DFT results

formula; space group; system; method; net moment [μB per atom]
K2NaCrF6; Fm-3m; (110) surface, 5.8 Å film; DFT-PBEsol; 0.30